1. V2Mn (P-3m1): PBE density of states within about 0.4 eV of the Fermi level 0.823 states/eV per atom
2. NbW2CrP2 (P4mm), (1 1 0)-oriented surface, 4.5 Å slab: PBE+rVV10L (remark: doubtful: it includes the strain energy of another functional's geometry) surface energy 2.01 J/m2
3. Y2ScInN4 (I-4m2), (100) surface, 7.2 Å film: r2SCAN electron affinity 2.24 eV
4. CoCu3 (Pm-3m): MACE-MPA-0 (machine-learned potential) shear modulus (Hill average) 56.54 GPa, Young's modulus (Hill average) 149.6 GPa, highest zone-centre vibration of the computed cell 238.9 cm⁻¹, energy of mixing from Co and Cu in the Fm-3m structure 154.9 meV/atom, Poisson's ratio (Hill average) 0.323, longitudinal speed of sound in a polycrystal 4.948 km/s
5. InGaAlN3 (P3m1), neutral In-on-Ga antisite, under -1.5% of biaxial strain in the (0001) plane (on the ordered crystal's own axes), 24-atom cell: HSE06@PBE calculated widest gap near the Fermi level 1.786 eV, calculated gap between filled and empty levels 1.786 eV
6. As4S3Se3, neutral As-on-S antisite (site 2 of 3) in a sheet, 30-atom cell, from the pure elements: RPBE+D3 (remark: doubtful: it includes the strain energy of another functional's geometry) formation energy 1.20 eV
7. 2H-copper scandium oxide, (11-20)-oriented surface, 4.8 Å slab: CHGNet 0.3.0 (machine-learned potential) surface energy 0.78 J/m2
8. In7AlN8 (P-42m), neutral N vacancy (next to 1 Al), 32-atom cell, from the pure elements: PET-OMat-S+D3(BJ) (machine-learned potential) formation energy 1.73 eV